DFT results

The removal of one surface atom as H2O(g) on initially clean monoclinic HfO2(-111) with 6.9 HBr per nm² adsorbed (1.31 nm² cell) was studied in rev-vdW-DF2//r2SCAN+rVV10 (remark: not checked against measurements; a rebuilt layer, which a real surface needn't reach; an upper bound), where its removal energy at the easiest site found, with any ligands taken from the surface equals 1.02 eV.
gaseous GaF3(py) (name: trifluoro(pyridine)gallium) was studied in ωB97X-D3(BJ), where its distance between the central Ga atom and a coordinating F atom equals 1.762 Å, its Ga–N distance equals 2.018 Å, its F-Ga-F bond angle (min.) equals 114 deg, its maximum F-Ga-F angle equals 119 deg, its smallest fluorine–gallium–nitrogen angle equals 100 deg and its maximum F-Ga-N angle equals 105 deg.
the reaction Mo(N(CH3)2)4(g) + 8/3 NH3(g) → Mo(s) + 10/3 N2(g) + 8 CH4(g) was studied in RPBE//rev-vdW-DF2 (remark: this method missed its lab check, putting depositions too far uphill), where its ZPE-uncorrected reaction energy (electronic energies only) equals -5.57 eV, its reaction free energy at 200 °C with each gas at 1 bar equals -11.29 eV, its reaction free energy at 300 °C with each gas at 1 bar equals -12.33 eV and its reaction free energy at 400 °C with each gas at 1 bar equals -13.36 eV.
Within LAK, oxygen vacancy in TiN(001)/a-Al2O3/TiN(001) stack with oxygen content raised by 5.2 atoms per nm² (5.9 Å from the electrode's outer plane at interface 1, in the amorphous Al2O3, at a site bonded to 3 Al, 8.6×10¹³ per cm²) (remark: one site in one model; includes a wider rearrangement of the stack; a lone defect's would differ; not checked against measurements) is found to have a defect formation energy at the electrode Fermi level, referenced to O2 molecules of 5.95 eV, an O scavenging energy with the electrode interior taking up this site's O interstitially (negative = energy gain) of 7.66 eV, a ΔE_scav for O from this site into a N vacancy already present in the electrode (< 0 favourable) of 1.21 eV and an interface segregation energy of O from this site, nearer interface (negative if favourable) of 3.34 eV.
Within r²SCAN, an interstitial Rh impurity in hydrogenated silicon nitride dielectric (amorphous SiN:H, [H] = 20 at.%) (Fermi level at mid-gap) (remark: not checked against measurements; the glass is a bond-switching model; no lower charge was tried) is found to have a thermodynamically stable charge state of -1 e.
gaseous TaF5(NCMe)⁻ (doublet, anion of: (acetonitrile)pentafluorotantalum) was studied in ωB97X-D3(BJ), where its shortest centre–ligand Ta–F bond distance equals 1.913 Å, its longest Ta–F distance from the central atom to a ligand equals 1.929 Å, its Ta–N distance equals 2.058 Å, its F-Ta-F bond angle (min.) equals 87 deg, its maximum F-Ta-F angle equals 174 deg and its smallest fluorine–tantalum–nitrogen angle equals 87 deg.
A C atom (in C5O5W; bonded to O and W, and to 2 Co of the surface) of reacted W(CO)6 (split into C5O5W (on Co) and CO (on Co)) on bare Co(0001) (coverage 1.19 per nm²) was studied in r2SCAN ΔSCF on r2SCAN+rVV10 geometries (remark: its lab check passed, but had no case like this; other products may be lower), where its C 1s binding energy (referenced to the Fermi level, calibrated to one measured line) equals 285.49 eV.
The etch reaction NiF2(s) + HCl(g) → NiFCl(g) + HF(g) of bulk NiF2 in P42/mnm was studied in RPBE//r2SCAN+rVV10 (remark: only r2SCAN+rVV10 has a lab check's verdict), where its overall reaction energy, normalised to the number of atoms removed equals 1.00 eV.
a shorted MIM capacitor with a wurtzite Al0.75Sc0.25N(0001) dielectric and Ni(111) electrodes (8 cation planes thick, ordered alloy with zigzag chains of the rarer cation, fcc Ni strained to fit the film, abrupt single-domain model) was studied in r2SCAN+rVV10 (remark: not checked against measurements), where its mid-film out-of-plane polarization as a fraction of the bulk value equals 101 %.
one Au atom on free-standing pristine monolayer 1H-MoS2, at 6% biaxial tension was studied in r2SCAN+rVV10 (remark: not checked against measurements), where its through-plane migration barrier across the sheet from the landing site equals 1.58 eV.
Within ωB97M-V//ωB97X-D3(BJ), the gas-phase dissociation ZnCl2(PH3)⁻ (in loosely held pieces) → ZnCl2⁻ + PH3 (remark: not checked against measurements) is found to have a dissociation energy at 0 K of 0.16 eV.
the gas-phase dissociation RuCp(allyl)(CO)⁺ → RuCp(CO)⁺ + allyl was studied in ωB97M-V//ωB97X-D3(BJ) (remark: not checked against measurements), where its dissociation energy at 0 K equals 2.80 eV.
The band of the bend of GeH bonded to two Ge and Si (2 modes per cell) at the reacting site before the step Si-H* + Hf(NMe2)4 → Si-Hf(NMe2)3* + HNMe2 on H-passivated Si0.5Ge0.5(100)-2×1 surface with one H atom per dimer atom (1.2 nm² cell) was studied in rev-vdW-DF2 (remark: one random arrangement of the alloy), where its mean harmonic wavenumber weighted by IR intensity equals 523 cm-1.
Within HISS, V_O near the a-ZrO2/a-SiO2 interface (5.6 Å into the amorphous ZrO2 from interface 1, total charge +1, reaction: H in the O vacancy → the vacancy + H on a nearby anion) (remark: one path at one site in one model; not checked against measurements) is found to have a forward activation energy of 2.89 eV.
Within transition-state theory on rev-vdW-DF2//r2SCAN+rVV10, the reaction Cl* + AlMe2* → AlMe2Cl (ligand's removal by a reducing agent's fragment; following AlMe2Cl → AlMe2* + Cl*; the grafted Al is bonded to three Ir of the surface) on unpassivated Ir(111) surface (1.02 nm² cell) (remark: not checked against measurements; the products lie above the transition state) is found to have a log10 of the rate coefficient for crossing the barrier, in s⁻¹, at 100 °C of 11.0, a log10 of the rate coefficient for crossing the barrier, in s⁻¹, at 200 °C of 11.4, a log10 of the rate coefficient for crossing the barrier, in s⁻¹, at 300 °C of 11.6 and a log10 of the rate coefficient for crossing the barrier, in s⁻¹, at 400 °C of 11.8.
Within r2SCAN-D4//ωB97X-D3(BJ), the gas-phase reaction e + C2H5I → C2H5 + I⁺ + 2e (parent molecule: iodoethane) is found to have a thermochemical reaction threshold ΔE(0 K) of 12.56 eV.